Simulation summary

Within PBEsol ΔSCF on r²SCAN+rVV10 geometries, a surface Cu atom (bonded to 9 Cu, and to N of the adsorbate; 0.1 Å above the adsorbate-free surface's top heavy atom; one of 2 alike) beside the adsorbed product of the step NH2* → NH* + H* (earlier: NH2 is adsorbed alone) on bare Cu(111) (coverage 1.14 per nm²) (remark: the product may have lower forms) is found to have a Cu 2p3/2 core-level binding energy relative to EF (calibrated against one experimental peak) of 932.60 eV and a Cu 2p3/2 BE shift from the substrate signal of -0.21 eV. Within HSE06 ΔSCF on r²SCAN+rVV10 geometries, a surface Cu atom (bonded to O, and to Cl of the adsorbate; 0.5 Å below the adsorbate-free surface's top heavy atom) beside reacted AlMe2Cl (split into CH3AlCl (on Cu and O) and CH3O (with O from the slab, with no bond to the surface)) on clean (111) surface of Cu2O (coverage 0.81 per nm²) (remark: its lab check passed, but had no case like this; another termination may be more stable; the surface is metastable, as it has a lower form; its calibration, in a metal, may not carry over; other products may be lower; less sure for a transition metal in a compound) is found to have a BE(Cu 2p3/2) relative to E_vac of the surface prior to adsorption (single-line experimental calibration) of 938.07 eV.